Experimentally, CaCO3 (Pnma) has a formation enthalpy of -1207.1 kJ/mol (aragonite). Within r2SCAN, aragonite CaCO3 (space group Pnma) is found to have an enthalpy of formation of -2.43 eV/atom. scheelite-type barium tungsten oxide was studied in r2SCAN+rVV10, where its volume equals 16.5 Å3/atom. Within r2SCAN, Mn4Pt3ThO12 (space group Im-3) is found to have a mass per unit volume of 9.62 g/cm³, a ΔE vs. competing phases of 113 meV/atom, a cohesive energy Ec of 5.32 eV/atom and an electronic density of states at the Fermi level N(EF) of 0.32 per eV per atom. Within r2SCAN, Re6BeB2 (space group I4/mcm) is found to have a net magnetization of 0.00 μB/atom.